{"compound": "2H-AlN", "system": "Li_Al defect, charge 0, spin 1, about Cs symmetry, nucleus: Li with 4 N at 1.90 to 2.29 Å, part of the defect, 2.2 Å from the atom with the most spin", "method": "HSE06 hybrid DFT", "net p spin on the atom (in its PAW sphere) [electrons]": 0.007}
{"compound": "monoclinic HfO2", "space_group": "P21/c", "system": "Y on Hf's site next to interstitial Cu, charge -1, spin 1/2, about C1 symmetry, nucleus: O with 1 Cu at 1.97 Å and 3 Hf at 2.12 to 2.16 Å, 1.97 Å from the atom with the most spin", "method": "HSE06 hybrid DFT", "remark": "this charge is never the stable one", "net p spin on the atom (in its PAW sphere) [electrons]": 0.055}
{"compound": "HfZrO4", "space_group": "Pc, monoclinic", "system": "(La_Zr–Sr_Hf) defect complex, polar orthorhombic phase, Hf and Zr in alternate (001) planes, charge 0, spin 1/2, about C1 symmetry, nucleus: O with 2 Zr at 2.14 to 2.20 Å, 1 Hf at 2.23 Å and 1 O at 2.26 Å, with the most spin", "method": "HSE06 hybrid DFT", "remark": "the defect's images may have set the spin's place", "net p spin on the atom (in its PAW sphere) [electrons]": 0.448}
{"compound": "theta-Al2O3", "space_group": "C2/m, monoclinic", "system": "(Ga_Al–H_i) defect complex, charge 0, spin 1/2, on the Al site with 4 O at a mean 1.77 Å, about C1 symmetry, nucleus: O with 1 H at 1.49 Å and 3 Al at 1.79 to 1.93 Å, 1.49 Å from the atom with the most spin", "method": "HSE06 hybrid DFT", "remark": "this charge is never the stable one", "net p spin on the atom (in its PAW sphere) [electrons]": 0.153}
{"compound": "anatase TiO2", "system": "Mn_Ti defect, charge -1, spin 2, about D2d symmetry, nucleus: O with 2 Ti at 1.85 to 1.92 Å and 1 Mn at 2.02 Å, 2.02 Å from the atom with the most spin, mean of 4 alike", "method": "HSE06 hybrid DFT", "net p spin on the atom (in its PAW sphere) [electrons]": 0.013}
{"compound": "HfSiO4", "space_group": "I41/amd, tetragonal", "system": "(Al_Si–P_Si) defect complex, charge +1, spin 1/2, about Cs symmetry, nucleus: O with 1 Si at 1.63 Å and 2 Hf at 2.11 to 2.31 Å, 2.77 Å from the atom with the most spin, mean of 2 alike", "method": "HSE06 hybrid DFT", "net p spin on the atom (in its PAW sphere) [electrons]": 0.029}
{"compound": "cubic Y2O3", "space_group": "Ia-3", "system": "Ca on Y's site next to Ge on Y's site, charge +2, spin 1, on the Y site with 6 O at a mean 2.28 Å and the Y site with 6 O at a mean 2.28 Å, about C1 symmetry, nucleus: O with 4 Y at 2.21 to 2.37 Å, 6.49 Å from the atom with the most spin", "method": "HSE06 hybrid DFT", "net p spin on the atom (in its PAW sphere) [electrons]": 0.079}
{"compound": "4H-SiC", "space_group": "P63mc, hexagonal", "system": "(Be_Si–P_Si) defect complex, 4H polytype, charge 0, spin 1/2, on the hexagonal site of Si and the quasi-cubic site of Si, about C1 symmetry, nucleus: Be with 3 C at 1.81 to 1.87 Å, part of the defect, 2.28 Å from the atom with the most spin", "method": "HSE06 hybrid DFT", "net p spin on the atom (in its PAW sphere) [electrons]": 0.021}
{"compound": "monoclinic Ga2O3", "system": "(Zn_Ga–Li_i) defect complex, charge +1, spin 1/2, on the Ga site with 4 O at a mean 1.84 Å, about C1 symmetry, nucleus: O with 2 Ga at 1.90 to 2.01 Å and 1 Zn at 1.92 Å, with the most spin", "method": "HSE06 hybrid DFT", "net p spin on the atom (in its PAW sphere) [electrons]": 0.523}
{"compound": "h-BN", "system": "(C_N–V_B) defect complex, at the measured lattice, charge -1, spin 1/2, about C1 symmetry, nucleus: N with 2 B at 1.47 to 1.59 Å and 1 C at 1.59 Å, 1.59 Å from the atom with the most spin", "method": "HSE06 hybrid DFT", "remark": "a lower, rearranged state exists", "net p spin on the atom (in its PAW sphere) [electrons]": 0.025}
{"compound": "monoclinic ZrO2", "system": "Co_Zr defect, charge +2, spin 5/2, about C1 symmetry, nucleus: O with 3 Zr at 2.15 to 2.23 Å, 2.93 Å from the atom with the most spin", "method": "HSE06 hybrid DFT", "remark": "a lower, rearranged state exists; the ground state is unsure", "net p spin on the atom (in its PAW sphere) [electrons]": 0.654}
{"compound": "tetragonal SrTiO3", "space_group": "I4/mcm, tetragonal", "system": "Ni_Ti defect, charge -1, spin 1/2, about C1 symmetry, nucleus: O with 1 Ti at 1.84 Å, 1 Ni at 2.05 Å and 4 Sr at 2.66 to 2.76 Å, 2.05 Å from the atom with the most spin, mean of 2 alike", "method": "HSE06 hybrid DFT", "remark": "some of the distortion may be the host's own", "net p spin on the atom (in its PAW sphere) [electrons]": 0.057}
{"compound": "MgO", "space_group": "Fm-3m, cubic", "system": "(Sc_Mg–V_Mg) defect complex, charge +1, spin 1, about C2v symmetry, nucleus: O with 5 Mg at 2.12 to 2.23 Å, with the most spin, mean of 2 alike", "method": "HSE06 hybrid DFT", "remark": "HSE06, which gave the structure, may spread the hole too far", "net p spin on the atom (in its PAW sphere) [electrons]": 0.610}
{"compound": "ZrSiO4", "space_group": "I41/amd", "system": "La on Zr's site next to a vacancy of O, charge -2, spin 1/2, about Cs symmetry, nucleus: O with 1 Si at 1.60 Å, 1 Zr at 2.15 Å and 1 La at 2.39 Å, 2.15 Å from the atom with the most spin", "method": "HSE06 hybrid DFT", "net p spin on the atom (in its PAW sphere) [electrons]": -0.002}
{"compound": "sinoite (Si2N2O)", "system": "(N_O–N_O) defect complex, charge -1, spin 1/2, about Cs symmetry, nucleus: N with 3 Si at 1.72 to 1.73 Å, 2.65 Å from the atom with the most spin, mean of 2 alike", "method": "HSE06 hybrid DFT", "remark": "this charge is never the stable one", "net p spin on the atom (in its PAW sphere) [electrons]": 0.035}
{"compound": "β-Si3N4", "system": "Cd_Si defect, charge 0, spin 1, about Cs symmetry, nucleus: N with 3 Si at 1.74 to 1.77 Å, 2.86 Å from the atom with the most spin, mean of 2 alike", "method": "HSE06 hybrid DFT", "net p spin on the atom (in its PAW sphere) [electrons]": 0.047}